Within DFT-r2SCAN, Al1 C1 O1 Sc1 (space group R-3m) is found to have a theoretical density of 3.58 g/cm^3, a decomposition energy (negative if stable) of 15 meV per atom and a cohesive energy per atom of 6.43 eV/atom.
Ca7 O2 Sb3 (space group Cmmm) was studied in vdW-DF-cx, where its theoretical density equals 4.06 g/cm^3, its decomposition energy (negative if stable) equals 98 meV per atom and its total density of states (TDOS) at EF equals 0.33 per eV per atom.
Within r²SCAN+rVV10, Cu2 Se1 Sn1 Te3 Zn1 (space group Cm) is found to have a theoretical density of 5.99 g/cm^3, a decomposition energy (negative if stable) of 42 meV per atom, a cohesive energy per atom of 3.24 eV/atom and a total density of states (TDOS) at EF of 0.02 per eV per atom.
Within DFT-r2SCAN, Mo8 W1 (space group I4/mmm) is found to have a theoretical density of 11.20 g/cm^3, a decomposition energy (negative if stable) of 5 meV per atom, a cohesive energy per atom of 5.89 eV/atom and a total density of states (TDOS) at EF of 0.56 per eV per atom.
Within r²SCAN+rVV10, Se3 Si1 Tl2 (space group P-1) is found to have a theoretical density of 6.51 g/cm^3, a decomposition energy (negative if stable) of -7 meV per atom and a cohesive energy per atom of 3.48 eV/atom. In experiments on Se3 Si1 Tl2 (P-1), the density is 6.49 g/cm³ (triclinic, X-ray density).
Ag1 Cu4 Pt3 (space group Pmmm) was studied in DFT-r2SCAN, where its theoretical density equals 14.35 g/cm^3, its cohesive energy per atom equals 4.50 eV/atom and its total density of states (TDOS) at EF equals 0.44 per eV per atom.
Bi1 Sb2 Te3 (space group P-3m1) was studied in r²SCAN+rVV10, where its theoretical density equals 6.95 g/cm^3, its decomposition energy (negative if stable) equals 7 meV per atom, its cohesive energy per atom equals 2.77 eV/atom and its total density of states (TDOS) at EF equals 0.01 per eV per atom.
Within DFT-r2SCAN, Cu1 Hf4 Si4 (space group C2/m) is found to have a theoretical density of 10.07 g/cm^3, a decomposition energy (negative if stable) of -9 meV per atom, a cohesive energy per atom of 6.13 eV/atom and a total density of states (TDOS) at EF of 0.32 per eV per atom.
Within DFT-r2SCAN, Ba4 In2 O1 (space group I41/amd) is found to have a theoretical density of 5.64 g/cm^3, a decomposition energy (negative if stable) of 10 meV per atom, a cohesive energy per atom of 3.41 eV/atom and a total density of states (TDOS) at EF of 0.07 per eV per atom.
Within DFT-PBEsol, half-Heusler NiZnSb is found to have a theoretical density of 8.14 g/cm^3, a decomposition energy (negative if stable) of -2 meV per atom and a total density of states (TDOS) at EF of 0.37 per eV per atom.
Cr2 Ni1 Te4 (space group Fd-3m) was studied in DFT-r2SCAN, where its theoretical density equals 6.56 g/cm^3, its decomposition energy (negative if stable) equals 32 meV per atom, its cohesive energy per atom equals 3.31 eV/atom and its total density of states (TDOS) at EF equals 0.60 per eV per atom.
Within DFT-r2SCAN, ordered CdSe0.2S0.8 (space group Cmc21) is found to have a theoretical density of 4.91 g/cm^3, a decomposition energy (negative if stable) of 2 meV per atom and a cohesive energy per atom of 2.76 eV/atom.
Al2 C2 Hf3 Ta1 (space group P3m1) was studied in DFT-r2SCAN, where its theoretical density equals 10.40 g/cm^3, its decomposition energy (negative if stable) equals 40 meV per atom, its cohesive energy per atom equals 6.93 eV/atom and its total density of states (TDOS) at EF equals 0.31 per eV per atom.
Al3 Co5 (space group P4/mmm) was studied in DFT-r2SCAN, where its theoretical density equals 6.87 g/cm^3, its decomposition energy (negative if stable) equals 34 meV per atom, its cohesive energy per atom equals 4.67 eV/atom and its total density of states (TDOS) at EF equals 0.50 per eV per atom.
Within DFT-r2SCAN, Ga1 Mn3 Pt12 (space group Im-3m) is found to have a theoretical density of 17.88 g/cm^3, a decomposition energy (negative if stable) of 13 meV per atom, a cohesive energy per atom of 5.54 eV/atom and a total density of states (TDOS) at EF of 0.77 per eV per atom.
Within DFT-r2SCAN, ordered Mg0.2Zn0.8Se (space group Cmc21) is found to have a theoretical density of 4.82 g/cm^3, a decomposition energy (negative if stable) of 10 meV per atom and a cohesive energy per atom of 2.99 eV/atom.